First-principles data

Ca2Al2Se5 (P-3m1), phosphorus at the selenium position (P_Se) (6-fold site), 1/20 substitution | r2SCAN+D3(BJ) (remark: doubtful: the moment doesn't fit the electron count, so bands are partly filled on this k-mesh) | net spin magnetization integrated over the cell: 0.778 μ_B | highest spin moment of any atom: 0.227 μ_B
Sn2GeSi11 (Cm), neutral vacancy on the silicon sublattice (V_Si) (site 11 of 11), 42 atoms/cell | r2SCAN (remark: doubtful: the moment doesn't fit the electron count, so bands are partly filled on this k-mesh) | net spin magnetization integrated over the cell: 1.295 μ_B | highest spin moment of any atom: 0.106 μ_B
Cs2MnCl6 (Fm-3m), neutral vacancy on the cesium sublattice (V_Cs), 36 atoms/cell | r2SCAN+rVV10 | net spin magnetization integrated over the cell: 13 μ_B | highest spin moment of any atom: 2.967 μ_B
Ga5AlP5As (P3m1), neutral Ga vacancy (site 1 of 5), 48-atom cell | r2SCAN (remark: doubtful: the moment doesn't fit the electron count, so bands are partly filled on this k-mesh) | net spin magnetization integrated over the cell: 1.216 μ_B | highest spin moment of any atom: 0.374 μ_B
BaBe2ZnB2O6F2 (P-3), neutral F vacancy, 42-atom cell | PBEsol | net spin magnetization integrated over the cell: 1 μ_B | highest spin moment of any atom: 0.045 μ_B
ordered InSe0.75S0.25 (Imm2), antimony at the selenium position (Sb_Se) (site 1 of 3), 1/12 substitution | rVV10 (remark: doubtful) | net spin magnetization integrated over the cell: 0.145 μ_B | highest spin moment of any atom: 0.037 μ_B
Ti3FeAl3Si2 (P31m), neutral iron antisite on the titanium site (Fe_Ti), 27 atoms/cell | BEEF-vdW (remark: doubtful) | net spin magnetization integrated over the cell: 1.64 μ_B
MgMn2P2O8F2 (P-1), neutral vacancy on the manganese sublattice (V_Mn) (site 1 of 2), 30 atoms/cell | r2SCAN | net spin magnetization integrated over the cell: 3 μ_B | highest spin moment of any atom: 2.635 μ_B